DFT results

| Formula | Space group | System | Functional | Relative change in the (0001) interplanar spacing [%] |
|---|---|---|---|---|
| Pb6CdSTe6 | R3m | +1% biaxial strain in the (0001) plane | r²SCAN | -1.046 |
| SrCu6F8 | #148 | +1.5% isotropic strain within the (0001) plane | r²SCAN | -1.818 |